First-principles data

With hybrid DFT (HSE06), we obtain for a Si_N-V_N pair in β-Si3N4 in P63/m (most stable geometry for each charge state) (remark: not checked against measurements) a relaxation volume of the defect with charge 0 of 11.6 Å^3, a formation energy sensitivity to equibiaxial tensile strain in the (001) plane for the defect with charge 0, ∂E_form/∂ε of -257 meV/%, a rate of change of the formation energy with uniaxial-stress tensile strain along [100], q = 0, lowest value over orientations of -352 meV/% and a maximum ∂E_form/∂ε over orientations, uniaxial tension along [100] with lateral relaxation, charge state 0 of 88 meV/%.